{"compound": "BaGeAs2", "space_group": "I-42d", "system": "(110) surface", "method": "r²SCAN", "ionisation energy [eV]": 3.81}
{"compound": "RbBe2(BO3)F2 (0001)", "space_group": "R32", "method": "r²SCAN", "ionisation energy [eV]": 5.81}
{"compound": "Cs5CBr4 (101)", "space_group": "P-1", "method": "r²SCAN", "ionisation energy [eV]": 3.82}
{"compound": "NaCaBiO4 (112)", "space_group": "Pnma", "method": "r²SCAN", "ionisation energy [eV]": 5.71}
{"compound": "CdAlSbSe (11-20)", "space_group": "R3m", "method": "r2SCAN+rVV10", "ionisation energy [eV]": 5.37}
{"compound": "LiCaAs (001)", "space_group": "P4/nmm", "method": "r²SCAN", "ionisation energy [eV]": 2.67}
{"compound": "NO2 (001)", "space_group": "P-1", "method": "r2SCAN+rVV10", "ionisation energy [eV]": 7.01}
{"compound": "Li4PbO4 (110)", "space_group": "Cmcm", "method": "r²SCAN", "ionisation energy [eV]": 5.38}